Computed values

We ran DFT-PBEsol on Ti2TaVO8 (Pmm2) and found that its mean bond length at the Ta site for 5-fold coordination is 1.926 angstrom.

We ran DFT-PBE on Al$_2$TaNbO$_8$ (aluminum tantalum niobium oxide) (Cm, monoclinic) and found that its mean bond length at the Ta site for 5-fold coordination is 1.962 angstrom and its mean bond length at the Nb site for 5-fold coordination is 1.959 angstrom.

We ran DFT (LDA) on Ta$_3$NbO$_{10}$ (tantalum niobium oxide) (Pm, monoclinic) and found that its mean bond length at the Ta site for 5-fold coordination is 1.909 angstrom and its mean bond length at the Nb site for 5-fold coordination is 1.909 angstrom.

We ran DFT-r2SCAN on Ta$_4$Nb$_2$O$_{15}$ (tantalum niobium oxide) (Cm, monoclinic) and found that its mean bond length at the Ta site for 5-fold coordination is 1.979 angstrom and its mean bond length at the Nb site for 5-fold coordination is 1.978 angstrom.

When TaNbO$_5$ (tantalum niobium oxide) (P2/m, monoclinic) is calculated with DFT-PBEsol, the mean bond length at the Ta site for 5-fold coordination is 1.927 angstrom.

We ran DFT-PBEsol on TaNb$_3$O$_{10}$ (tantalum niobium oxide) (Pm, monoclinic) and found that its mean bond length at the Ta site for 5-fold coordination is 1.926 angstrom and its mean bond length at the Nb site for 5-fold coordination is 1.922 angstrom.

When TaNbV$_2$Se$_{10}$ (tantalum niobium vanadium selenide) (Cm, monoclinic) is calculated with PBE+D3(BJ), the mean bond length at the Ta site for 5-fold coordination is 2.519 angstrom and the mean bond length at the Nb site for 5-fold coordination is 2.527 angstrom.

We ran DFT-PBEsol on V$_2$TaNbO$_8$ (vanadium tantalum niobium oxide) (Pmm2, orthorhombic) and found that its mean bond length at the Ta site for 5-fold coordination is 1.949 angstrom.